Calculated properties

r2SCAN run on InZn2Sr2 [C2/c] finished: spectral reflectance R(λ) at 450 nm = 54 %, spectral reflectance R(λ) at 550 nm = 64 %, spectral reflectance R(λ) at 633 nm = 68 %, spectral reflectance R(λ) at 650 nm = 69 %
r2SCAN run on Sr2Au4Ge3Sb [P-4m2] finished: spectral reflectance R(λ) at 450 nm = 47 %, spectral reflectance R(λ) at 550 nm = 44 %, spectral reflectance R(λ) at 633 nm = 49 %, spectral reflectance R(λ) at 650 nm = 52 %
r2SCAN run on Ti2Mn3Ga [P63/mmc] finished: spectral reflectance R(λ) at 450 nm = 52 %, spectral reflectance R(λ) at 550 nm = 55 %, spectral reflectance R(λ) at 633 nm = 58 %, spectral reflectance R(λ) at 650 nm = 58 %
r2SCAN run on IrNi4Hf [F-43m] finished: spectral reflectance R(λ) at 450 nm = 57 %, spectral reflectance R(λ) at 550 nm = 59 %, spectral reflectance R(λ) at 633 nm = 60 %, spectral reflectance R(λ) at 650 nm = 61 %
r2SCAN run on Zn6Sr2Ba [P6/mmm] finished: spectral reflectance R(λ) at 450 nm = 60 %, spectral reflectance R(λ) at 550 nm = 66 %, spectral reflectance R(λ) at 633 nm = 69 %, spectral reflectance R(λ) at 650 nm = 70 %
r2SCAN run on RuNb11 [Immm] finished: spectral reflectance R(λ) at 450 nm = 58 %, spectral reflectance R(λ) at 550 nm = 61 %, spectral reflectance R(λ) at 633 nm = 62 %, spectral reflectance R(λ) at 650 nm = 62 %
r2SCAN run on Ir6CrW [P-6m2] finished: spectral reflectance R(λ) at 450 nm = 62 %, spectral reflectance R(λ) at 550 nm = 60 %, spectral reflectance R(λ) at 633 nm = 58 %, spectral reflectance R(λ) at 650 nm = 58 %
r2SCAN run on RuW2B2 [P4/mnc] finished: spectral reflectance R(λ) at 450 nm = 54 %, spectral reflectance R(λ) at 550 nm = 61 %, spectral reflectance R(λ) at 633 nm = 66 %, spectral reflectance R(λ) at 650 nm = 66 %
r2SCAN run on PtFe2W [P4/mmm] finished: spectral reflectance R(λ) at 450 nm = 58 %, spectral reflectance R(λ) at 550 nm = 58 %, spectral reflectance R(λ) at 633 nm = 62 %, spectral reflectance R(λ) at 650 nm = 63 %
r2SCAN run on Rh2ErGe2 [I4/mmm] finished: spectral reflectance R(λ) at 450 nm = 44 %, spectral reflectance R(λ) at 550 nm = 51 %, spectral reflectance R(λ) at 633 nm = 54 %, spectral reflectance R(λ) at 650 nm = 55 %
r2SCAN run on Ca2Pd5Au4 [Fmmm] finished: spectral reflectance R(λ) at 450 nm = 52 %, spectral reflectance R(λ) at 550 nm = 55 %, spectral reflectance R(λ) at 633 nm = 55 %, spectral reflectance R(λ) at 650 nm = 56 %
r2SCAN run on InTi2C [R3m] finished: spectral reflectance R(λ) at 450 nm = 46 %, spectral reflectance R(λ) at 550 nm = 47 %, spectral reflectance R(λ) at 633 nm = 48 %, spectral reflectance R(λ) at 650 nm = 48 %
r2SCAN run on YPt2Cu3 [Imm2] finished: spectral reflectance R(λ) at 450 nm = 55 %, spectral reflectance R(λ) at 550 nm = 59 %, spectral reflectance R(λ) at 633 nm = 59 %, spectral reflectance R(λ) at 650 nm = 58 %
r²SCAN+U run on Sr2FeSnO6 [P4/mmm] finished: spectral reflectance R(λ) at 450 nm = 17 %, spectral reflectance R(λ) at 550 nm = 13 %, spectral reflectance R(λ) at 633 nm = 12 %, spectral reflectance R(λ) at 650 nm = 12 %
r2SCAN run on Ga2Pd2MgLa [P-3m1] finished: spectral reflectance R(λ) at 450 nm = 47 %, spectral reflectance R(λ) at 550 nm = 57 %, spectral reflectance R(λ) at 633 nm = 65 %, spectral reflectance R(λ) at 650 nm = 65 %
r2SCAN run on CaCu6Al5 [Fddd] finished: spectral reflectance R(λ) at 450 nm = 60 %, spectral reflectance R(λ) at 550 nm = 63 %, spectral reflectance R(λ) at 633 nm = 62 %, spectral reflectance R(λ) at 650 nm = 62 %
r2SCAN run on VTaS [P21/c] finished: spectral reflectance R(λ) at 450 nm = 55 %, spectral reflectance R(λ) at 550 nm = 55 %, spectral reflectance R(λ) at 633 nm = 54 %, spectral reflectance R(λ) at 650 nm = 54 %
r²SCAN+rVV10 run on Sn6Te3Se2S [C2/m] finished: spectral reflectance R(λ) at 450 nm = 68 %, spectral reflectance R(λ) at 550 nm = 68 %, spectral reflectance R(λ) at 633 nm = 70 %, spectral reflectance R(λ) at 650 nm = 69 %
r2SCAN run on BiAuPd4 [C2/m] finished: spectral reflectance R(λ) at 450 nm = 54 %, spectral reflectance R(λ) at 550 nm = 61 %, spectral reflectance R(λ) at 633 nm = 62 %, spectral reflectance R(λ) at 650 nm = 62 %
r2SCAN run on Pt2IrRh [R3m] finished: spectral reflectance R(λ) at 450 nm = 75 %, spectral reflectance R(λ) at 550 nm = 78 %, spectral reflectance R(λ) at 633 nm = 78 %, spectral reflectance R(λ) at 650 nm = 79 %
r²SCAN+U+rVV10 run on MnSr2O3Br [P4/nmm] finished: spectral reflectance R(λ) at 450 nm = 10 %, spectral reflectance R(λ) at 550 nm = 10 %, spectral reflectance R(λ) at 633 nm = 11 %, spectral reflectance R(λ) at 650 nm = 11 %
r2SCAN run on AgLa3 [Imm2] finished: spectral reflectance R(λ) at 450 nm = 62 %, spectral reflectance R(λ) at 550 nm = 70 %, spectral reflectance R(λ) at 633 nm = 70 %, spectral reflectance R(λ) at 650 nm = 72 %
r2SCAN run on W3Ti [P4/mmm] finished: spectral reflectance R(λ) at 450 nm = 52 %, spectral reflectance R(λ) at 550 nm = 56 %, spectral reflectance R(λ) at 633 nm = 59 %, spectral reflectance R(λ) at 650 nm = 58 %
r2SCAN run on YCu8Al4 [I4/mmm] finished: spectral reflectance R(λ) at 450 nm = 49 %, spectral reflectance R(λ) at 550 nm = 57 %, spectral reflectance R(λ) at 633 nm = 66 %, spectral reflectance R(λ) at 650 nm = 68 %
r2SCAN run on PdRuNb6 [Pm-3] finished: spectral reflectance R(λ) at 450 nm = 63 %, spectral reflectance R(λ) at 550 nm = 68 %, spectral reflectance R(λ) at 633 nm = 69 %, spectral reflectance R(λ) at 650 nm = 70 %
r2SCAN run on AlGa4Ag2 [R-3m] finished: spectral reflectance R(λ) at 450 nm = 82 %, spectral reflectance R(λ) at 550 nm = 81 %, spectral reflectance R(λ) at 633 nm = 81 %, spectral reflectance R(λ) at 650 nm = 81 %
r2SCAN run on CaSr2Ge2N2 [P21/m] finished: spectral reflectance R(λ) at 450 nm = 31 %, spectral reflectance R(λ) at 550 nm = 31 %, spectral reflectance R(λ) at 633 nm = 25 %, spectral reflectance R(λ) at 650 nm = 24 %
r2SCAN run on RhNiSrAs2 [I-4m2] finished: spectral reflectance R(λ) at 450 nm = 36 %, spectral reflectance R(λ) at 550 nm = 39 %, spectral reflectance R(λ) at 633 nm = 48 %, spectral reflectance R(λ) at 650 nm = 49 %
r2SCAN run on CuZn [C2/m] finished: spectral reflectance R(λ) at 450 nm = 50 %, spectral reflectance R(λ) at 550 nm = 67 %, spectral reflectance R(λ) at 633 nm = 85 %, spectral reflectance R(λ) at 650 nm = 86 %
r2SCAN run on Sn2Ca6ON [Fm-3m] finished: spectral reflectance R(λ) at 450 nm = 30 %, spectral reflectance R(λ) at 550 nm = 28 %, spectral reflectance R(λ) at 633 nm = 24 %, spectral reflectance R(λ) at 650 nm = 23 %
r2SCAN run on Nd5Co21B4 [P6/mmm] finished: spectral reflectance R(λ) at 450 nm = 54 %, spectral reflectance R(λ) at 550 nm = 58 %, spectral reflectance R(λ) at 633 nm = 59 %, spectral reflectance R(λ) at 650 nm = 60 %
r2SCAN run on Rh3LaSb [Imma] finished: spectral reflectance R(λ) at 450 nm = 51 %, spectral reflectance R(λ) at 550 nm = 56 %, spectral reflectance R(λ) at 633 nm = 59 %, spectral reflectance R(λ) at 650 nm = 59 %